Simulation summary

HfNbWC3 (P3m1, No. 156), (11-20) facet, 9.5 Å film / DFT (PBEsol) / work function 3.9 eV
SrPdNiGa5 (Imm2, No. 44), (010) facet, 7.1 Å film / DFT (r2SCAN) / work function 3.9 eV
TaWO4 (Pmn21, No. 31), (100) facet, 8.3 Å film / DFT-LDA / work function 3.8 eV
CaPt2GaSn (P4/nmm, No. 129), (101) facet, 7.9 Å film / hybrid DFT (HSE06) / work function 3.4 eV